DFT results

Crystal  Space group  System  Theory  Volume per atom [Å³ per atom]
BaPbC4N4S4  C2  -  PET-OMAD-S (machine-learned potential)  19.9
Al2Ga3N4P  Imm2  -  AM05  12.5
BeZn2Se3  P3m1  at 1 GPa  r²SCAN+D4  20.4
monoclinic HgPb2I4  C2/m  -  vdW-DF3-opt2  46.8
tetragonal Al3N2As  I-4m2  -  SG4  13.6
trigonal La6Cu2SiGeSe14  P3  -2.4% [1-100] uniaxial strain  HSE06  25.4
tetragonal CaGa3Al  I4mm  -  OFR2  19.8
AlBAsSb  Pmm2  +3% uniaxial strain along [001]  PET-OMat-S (machine-learned potential)  21.5
GaSCl  P21/m  -  HSE06+D3  25.9
rhombohedral Ti2GaB6  R-3m  -  r²SCAN+rVV10  8.7
hexagonal Ti6SeO5  P-62m  (10-10) biaxial strain, ε = +2%  GFN1-xTB (tight binding)  11.9
monoclinic Sr2CAs2ClBr  Cm  -1.5% [010] uniaxial strain  HSE06  29.8